First-principles data

crystal  space group  case  functional  remark  result
Ga5In2P6Sb  R3m  -  PBEsol  without LO-TO splitting  top zone-centre optical mode 368 cm^-1
SnCuPdSc  F-43m  -  PBEsol  -  electronic density of states near the Fermi level (within about 0.2 eV) 0.367 states/eV per atom; Fermi velocity averaged over the Fermi surface 5.346 10⁵ m/s; Hill shear modulus 32.29 GPa; VRH Young's modulus 89.34 GPa; C11 140.8 GPa; C12 121.1 GPa
AlB2-type ScB2  -  -1.5% strain applied along the [0001] axis  PBEsol  without LO-TO splitting  top zone-centre optical mode 772 cm^-1
GaCuNiLa  R3m  -3% strain applied along the [1-100] axis  r2SCAN  without LO-TO splitting  top zone-centre optical mode 254 cm^-1
AgCaAs  P6_3mc  with the lattice vectors of CaAgSb  HSE06  -  calculated energy gap 0.3 eV
Mg3CdS2Te2  Pm  under biaxial strain of +1.5% in the (001) plane, other dimensions fixed  r2SCAN  -  calculated direct gap E_g,dir 1.476 eV
AlCu2Ta  P4/mmm  -  SevenNet-l3i5 (machine-learned potential)  -  volume 14 Å3/atom
TiW3  Immm  -  r2SCAN  -  ρ(300 K) 11 μΩ-cm
Ti3HfSi2C6  P3m1  biaxial ε_∥ = -1.5%, (0001) plane  r2SCAN  -  lattice strain perpendicular to the (0001) planes 1.078 %
Zn2HgBeMg2Te6  C2  [100]–[010] shear strain: +4.5%  DD-r2SCANH  -  calculated energy gap 2.2 eV
AlAuCs2H6  Cm  -  DD-RSH-CAM  -  calculated direct gap E_g,dir 6.191 eV
Ti3WZn2  P4/mmm  -  HSE12s  -  calculated energy gap 0.0 eV
Rb4H2O2BrCl  Pm  -  PBEsol+D3(BJ)  -  enthalpy of formation -1.7 eV/atom
Al5N2As3  R3m  at a pressure of 3 GPa  HSE03  -  calculated energy gap 0.0 eV
Ti3Ta2C2N3  P3m1  -  SevenNet-l3i5 (machine-learned potential)  -  volume 11 Å3/atom
rock-salt GaTe  -  biaxial ε_∥ = +0.75%, (001) plane  PET-MAD-S 1.6 (machine-learned potential)  -  lowest q = 0 optical phonon frequency ν_opt (minus sign if imaginary) 52.00 cm^-1
SnIn2Pd2  P-3m1  -  PET-MAD-S 1.6 (machine-learned potential)  -  enthalpy of formation -0.5 eV/atom
TiSiO4  Pnc2  -  SevenNet-0+D3(BJ) (machine-learned potential)  -  lowest q = 0 optical phonon frequency ν_opt (minus sign if imaginary) 170.9 cm^-1
IrVO4  Cmmm  -  r2SCAN  -  magnetic moment per atom 0.1 μB/atom
Sn2SiC3  Imm2  -  LDA  doubtful  electron effective mass m* 0.31 m₀
In2CuAgTe4  I-4  at a pressure of 1 GPa  OFR2  -  calculated direct gap E_g,dir 0.323 eV
Ge4Se3S  Cm  -  BEEF-vdW  -  volume 31 Å3/atom
Ga3Cu2La  P6/mmm  under biaxial strain of +1.6% in the (10-10) plane, other dimensions fixed  HSE06  -  calculated energy gap 0.0 eV
Zn4BeSeTe4  Imm2  biaxial ε_∥ = +0.75%, (001) plane  PBEsol  -  volume 26 Å3/atom